Calculated properties

DFT-r2SCAN gives PtAg2 in P-3m1 (remark: metallic, and in good metals electrons carry most of the heat) a Pugh's ratio B/G of 3.12, a longitudinal acoustic velocity of 3.97 km/s, a shear sound velocity of 1.88 km/s, a Debye-averaged speed of sound of 2.12 km/s, a T_D of 249 K and a κ_min of 0.67 W/mK.
DFT-r2SCAN gives Ba2CaMg3F12 in R-3m a Pugh's ratio B/G of 2.61, a longitudinal acoustic velocity of 5.05 km/s, a shear sound velocity of 2.54 km/s, a Debye-averaged speed of sound of 2.85 km/s, a T_D of 354 K and a κ_min of 0.98 W/mK.
DFT-r2SCAN predicts that Ca3Mg2Cu4 in C2/m (remark: metallic, and in good metals electrons carry most of the heat) has a Pugh's ratio B/G of 2.66, a longitudinal acoustic velocity of 4.36 km/s, a shear sound velocity of 2.18 km/s, a Debye-averaged speed of sound of 2.45 km/s, a T_D of 260 K and a κ_min of 0.62 W/mK.
r2SCAN+rVV10 predicts that Ba2Bi2O2S3 in C2/m has a Pugh's ratio B/G of 1.80, a longitudinal acoustic velocity of 3.67 km/s, a shear sound velocity of 2.07 km/s, a Debye-averaged speed of sound of 2.31 km/s, a T_D of 237 K and a κ_min of 0.52 W/mK.
r2SCAN+rVV10 predicts that Ce2H2ICl3 in P3m1 has a Pugh's ratio B/G of 1.63, a longitudinal acoustic velocity of 3.28 km/s, a shear sound velocity of 1.91 km/s, a Debye-averaged speed of sound of 2.12 km/s, a T_D of 219 K and a κ_min of 0.48 W/mK.
DFT-r2SCAN predicts that BaLa2Ag3 in P4/mmm (remark: metallic, and in good metals electrons carry most of the heat) has a Pugh's ratio B/G of 2.75, a longitudinal acoustic velocity of 3.02 km/s, a shear sound velocity of 1.49 km/s, a Debye-averaged speed of sound of 1.68 km/s, a T_D of 161 K and a κ_min of 0.35 W/mK.
r2SCAN+U predicts that MnInVF6 in C2 has a Pugh's ratio B/G of 3.29, a longitudinal acoustic velocity of 3.64 km/s, a shear sound velocity of 1.69 km/s, a Debye-averaged speed of sound of 1.91 km/s, a T_D of 221 K and a κ_min of 0.59 W/mK.
r2SCAN+U predicts that Sr2MnScO6 in Fm-3m (remark: metallic, and in good metals electrons carry most of the heat) has a Pugh's ratio B/G of 1.71, a longitudinal acoustic velocity of 7.58 km/s, a shear sound velocity of 4.35 km/s, a Debye-averaged speed of sound of 4.83 km/s, a T_D of 624 K and a κ_min of 1.7 W/mK.
DFT-r2SCAN predicts that Cr6CN2 in P-31m (remark: metallic, and in good metals electrons carry most of the heat) has a Pugh's ratio B/G of 1.31, a longitudinal acoustic velocity of 7.42 km/s, a shear sound velocity of 4.56 km/s, a Debye-averaged speed of sound of 5.04 km/s, a T_D of 688 K and a κ_min of 1.9 W/mK.
DFT-r2SCAN gives LaFeAs2 in Pmma (remark: metallic, and in good metals electrons carry most of the heat) a Pugh's ratio B/G of 1.91, a longitudinal acoustic velocity of 4.62 km/s, a shear sound velocity of 2.56 km/s, a Debye-averaged speed of sound of 2.86 km/s, a T_D of 307 K and a κ_min of 0.71 W/mK.
DFT-r2SCAN predicts that Ba2ZnRhO6 in Fm-3m has a Pugh's ratio B/G of 2.13, a longitudinal acoustic velocity of 5.72 km/s, a shear sound velocity of 3.08 km/s, a Debye-averaged speed of sound of 3.43 km/s, a T_D of 433 K and a κ_min of 1.2 W/mK.
DFT-r2SCAN predicts that MoCr4Al in F-43m (remark: metallic, and in good metals electrons carry most of the heat) has a Pugh's ratio B/G of 2.26, a longitudinal acoustic velocity of 7.26 km/s, a shear sound velocity of 3.83 km/s, a Debye-averaged speed of sound of 4.28 km/s, a T_D of 547 K and a κ_min of 1.5 W/mK.
DFT-r2SCAN gives Ta4MoRh in P4/mmm (remark: metallic, and in good metals electrons carry most of the heat) a Pugh's ratio B/G of 3.02, a longitudinal acoustic velocity of 4.73 km/s, a shear sound velocity of 2.27 km/s, a Debye-averaged speed of sound of 2.55 km/s, a T_D of 296 K and a κ_min of 0.78 W/mK.
DFT-r2SCAN predicts that ScAl5 in Cmmm (remark: metallic, and in good metals electrons carry most of the heat) has a Pugh's ratio B/G of 1.70, a longitudinal acoustic velocity of 7.40 km/s, a shear sound velocity of 4.25 km/s, a Debye-averaged speed of sound of 4.72 km/s, a T_D of 549 K and a κ_min of 1.3 W/mK.
DFT-r2SCAN predicts that Cu6Ag in I4/mmm (remark: metallic, and in good metals electrons carry most of the heat) has a Pugh's ratio B/G of 3.30, a longitudinal acoustic velocity of 4.73 km/s, a shear sound velocity of 2.20 km/s, a Debye-averaged speed of sound of 2.48 km/s, a T_D of 319 K and a κ_min of 0.95 W/mK.
r2SCAN+U predicts that Ba2Co(OH)6 in P21/c has a Pugh's ratio B/G of 2.12, a longitudinal acoustic velocity of 4.00 km/s, a shear sound velocity of 2.15 km/s, a Debye-averaged speed of sound of 2.40 km/s, a T_D of 325 K and a κ_min of 0.96 W/mK.